S4SnTi in Imma, (110) facet, d_slab = 5.0 Å by r2SCAN (remark: doubtful: it includes the strain energy of another functional's geometry) -> γ_surf 0.34 J m-2
rutile (O2Ti), (110) facet, d_slab = 12.9 Å by LDA -> γ_surf 0.75 J m-2 [experiment: O2Ti (rutile, P42/mnm): mean surface energy = 2.2 J/m² (anhydrous surface)]
ZrN in P63/mmc, (10-10) surface, 8.2 Å film by r2SCAN (remark: doubtful: it includes the strain energy of another functional's geometry) -> γ_surf 2.20 J m-2
beta-BFe, (001) facet, d_slab = 6.0 Å by PBE -> γ_surf 2.73 J m-2
AgSn2 in Fm-3m, (111) facet, d_slab = 15.7 Å by PET-OMat-S (machine-learned potential) -> γ_surf 0.34 J m-2
NiSi in Pmmn, (001) surface, 14.0 Å film by PBEsol -> γ_surf 2.15 J m-2
IrO2 in P42/mnm, (100) surface, 9.1 Å film by LDA -> γ_surf 2.74 J m-2
AlGeNa3Se in Ima2, (010) facet, d_slab = 13.8 Å by PBEsol -> γ_surf 0.27 J m-2
Al3NPSb in Cm, (010) facet, d_slab = 7.3 Å by PBEsol -> γ_surf 0.63 J m-2
TiSi2-type Ge2Ti, (100) facet, d_slab = 4.9 Å by PET-OMat-S (machine-learned potential) -> γ_surf 0.92 J m-2
AgCu2Al3O6 in C2/m, (100) surface, 6.5 Å film by PBEsol -> γ_surf 2.87 J m-2
NiSi2Ti in Pmmn, (001) facet, d_slab = 14.5 Å by PBEsol -> γ_surf 1.38 J m-2
orthorhombic GePd, (010) facet, d_slab = 3.6 Å by PBE (remark: doubtful: it includes the strain energy of another functional's geometry) -> γ_surf 0.83 J m-2
ordered Hf0.5Ti0.5O2 in P2_1, (100) facet, d_slab = 9.7 Å by MACE-MPA-0 (machine-learned potential) -> γ_surf 1.07 J m-2
Co6Pd in C2/m, (100) facet, d_slab = 3.9 Å by MACE-MPA-0 (machine-learned potential) -> γ_surf 2.58 J m-2
Al3P2As in Imm2, (100) surface, 5.8 Å film by revPBE+D3(BJ) (remark: doubtful: it includes the strain energy of another functional's geometry) -> γ_surf 1.33 J m-2
TaNb in Pm-3m, (110) surface, 9.3 Å film by RPBE (remark: doubtful: it includes the strain energy of another functional's geometry) -> γ_surf 2.05 J m-2
TlSe-type TlInTe2 in I4/mcm, (101) surface, 5.4 Å film by PBE (remark: doubtful: it includes the strain energy of another functional's geometry) -> γ_surf 0.14 J m-2
AuGa2 in Fm-3m, (111) facet, d_slab = 14.1 Å by PBEsol -> γ_surf 0.79 J m-2
GaP, (110) facet, d_slab = 9.6 Å by PBE (remark: doubtful: it includes the strain energy of another functional's geometry) -> γ_surf 0.75 J m-2 [experiment: surface energy = 1.9 J/m² (zinc-blende, (110) face)]
FeCoB2 in Amm2, (010) surface, 5.7 Å film by SevenNet-0 (machine-learned potential) -> γ_surf 2.51 J m-2
As3Ga3In2N2 in Imm2, (100) facet, d_slab = 7.8 Å by MACE-MPA-0 (machine-learned potential) -> γ_surf 0.44 J m-2
orthorhombic ZnGeN2 in Pna21, (010) surface, 12.8 Å film by MACE-MPA-0 (machine-learned potential) -> γ_surf 1.58 J m-2
CHfN2Zr2 in I4mm, (110) facet, d_slab = 4.6 Å by PBE -> γ_surf 1.57 J m-2
MgO3Si in C2/m, (100) facet, d_slab = 20.7 Å by rigid-ion Morse (force field) -> γ_surf 1.23 J m-2
As2Mo2O in R-3m, (0001) facet, d_slab = 18.9 Å by r2SCAN (remark: doubtful: it includes the strain energy of another functional's geometry) -> γ_surf 0.55 J m-2
Pb3Se2Te in Immm, (001) surface, 19.8 Å film by LDA (remark: doubtful: it includes the strain energy of another functional's geometry) -> γ_surf 0.52 J m-2
OSSr2 in R-3m, (11-20) facet, d_slab = 4.0 Å by PBEsol (remark: doubtful: it includes the strain energy of another functional's geometry) -> γ_surf 0.58 J m-2
IrRu in P-3m1, (10-10) facet, d_slab = 7.0 Å by PBEsol -> γ_surf 3.12 J m-2
B19 PtTi, (001) facet, d_slab = 4.8 Å by r2SCAN (remark: doubtful: it includes the strain energy of another functional's geometry) -> γ_surf 1.83 J m-2
HfO4Sn in Cmmm, (010) facet, d_slab = 3.4 Å by PBE (remark: doubtful: it includes the strain energy of another functional's geometry) -> γ_surf 1.98 J m-2
beta-GaAlO3 in C2/m, (100) surface, 17.9 Å film by r2SCAN -> γ_surf 0.63 J m-2